Computed values

Mo4N3 [I4/mmm]; SevenNet-0 (machine-learned potential) (remark: without LO-TO splitting); top optical phonon: 547 cm-1
MoSiC2 [P-4m2]; DFT (PBEsol) (remark: without LO-TO splitting); top optical phonon: 721 cm-1
Cu5AgSe [P4/mmm]; SevenNet-0 (machine-learned potential) (remark: without LO-TO splitting); top optical phonon: 199 cm-1
orthorhombic perovskite NaTaO3 [Pnma]; DFT (PBEsol) (remark: without LO-TO splitting); top optical phonon: 937 cm-1
Y3O4Br [P4/mmm]; BLYP (remark: without LO-TO splitting); top optical phonon: 529 cm-1
ScHf3C2O2 [P3m1]; MACE-MPA-0 (machine-learned potential) (remark: without LO-TO splitting); top optical phonon: 467 cm-1
alpha-Ti [P63/mmc]; DFT (PBEsol) (remark: without LO-TO splitting); top optical phonon: 193 cm-1
Ga2Al2AsSb3 [C2]; MACE-MPA-0 (machine-learned potential) (remark: without LO-TO splitting); top optical phonon: 302 cm-1
In2GaSbAs4 [I-42m]; MACE-MPA-0 (machine-learned potential) (remark: without LO-TO splitting); top optical phonon: 212 cm-1
AlB2P2Sb [P3m1]; PET-OMAD-S (machine-learned potential) (remark: without LO-TO splitting); top optical phonon: 707 cm-1
TiCo6Al5 [Cmmm]; SevenNet-l3i5 (machine-learned potential) (remark: without LO-TO splitting); top optical phonon: 333 cm-1
ordered Sr0.5Ca0.5O2 [C2]; AM05 (remark: without LO-TO splitting); top optical phonon: 871 cm-1
PuFe3B2 [P6/mmm]; DFT (PBEsol) (remark: doubtful; without LO-TO splitting); top optical phonon: 685 cm-1
Y3Au2Mg3 [P-62m]; PET-OMat-S (machine-learned potential) (remark: without LO-TO splitting); top optical phonon: 224 cm-1
KLiAuAs [R3m]; MACE-MPA-0 (machine-learned potential) (remark: without LO-TO splitting); top optical phonon: 343 cm-1
MgTi3Ir4 [R-3m]; SevenNet-0 (machine-learned potential) (remark: without LO-TO splitting); top optical phonon: 254 cm-1